Calculated properties

When TiNb4Mo5 (space group P4/mmm) is calculated with HSEsol, the theoretical band gap is 0.00 eV.
When the (100) surface of Fe4CoPt3 (space group I4/mmm) (5.6 Å film) is calculated with HISS, the theoretical band gap is 0.00 eV.